DFT results

molecule of O2 occupying an interstice of a low-density amorphous InGaZnO4 network (mass density 5.24 g/cm³), mean over sites beside voids | DD-PBE0 + transition-state theory with r²SCAN prefactors (remark: a learned potential made the glass; not checked against measurements; only 4 of 8 sites gave a value; it may sooner change its charge at most sites; a lower hop is often missed; one hop doesn't show how mobile it is) | log10 of the lowest-barrier hop's rate per second (charge 0, O2 moves to another place, at 100 °C) -16.7 | log10 of the lowest-barrier hop's rate per second (charge 0, O2 moves to another place, at 250 °C) -8.8 | log10 of the lowest-barrier hop's rate per second (charge 0, O2 moves to another place, at 400 °C) -4.5
amorphous ternary oxide containing gallium and zinc in a mole ratio of 5 to 1, O atom (neighbours Ga at 1.77 Å (which has 4 O), Ga at 1.79 Å (4 O); 2.09 Å from the defect) at an O vacancy (charge +2; the missing O was bonded to 3 Ga; nearest metals Ga at 1.6 Å, Ga at 2.2 Å, Ga at 2.6 Å, Ga at 3.3 Å and Ga at 3.4 Å) | LAK ΔSCF on r²SCAN geometries (remark: not checked against measurements; a learned potential made the glass; includes a lasting rearrangement of the glass; without the cell's charged background, about 0.2 eV higher per unit of positive charge) | core-level O 1s binding-energy shift (relative to its element's mean in the defect-free film) -0.12 eV
a Ga dangling bond (backed by three N) with added S near the interface of SiO2 on the polar faces of GaN, 0.7 Å into the GaN from interface 1, the Ga face, (0001), of GaN against SiO2 | r2SCAN (remark: one site in one model; one charge is only metastable; a lower structure may be missing; the passivant also bonds to other atoms; the same calculation in HSE06 missed its lab check) | transition level above valence band of GaN (+2/+1) -0.70 eV
a-In–Ga–Zn–O with cation ratio In:Ga:Zn = 1:2:1, O atom (bonded to 2 In and 2 Ga; 3.48 Å from the defect) at interstitial H (charge -1; as a hydroxyl; nearest metals Ga at 2.5 Å, Ga at 2.5 Å, Ga at 2.8 Å, In at 2.8 Å and In at 3.0 Å) | HSE06 on r²SCAN geometries (remark: such values missed their lab check; a learned potential made the glass; it may ionize in a larger cell; metals trap two of the electrons, and in HSE06 such forms are almost never as stable as charge +1; includes a lasting rearrangement of the glass) | quadrupole coupling C_Q of ¹⁷O 1.15 MHz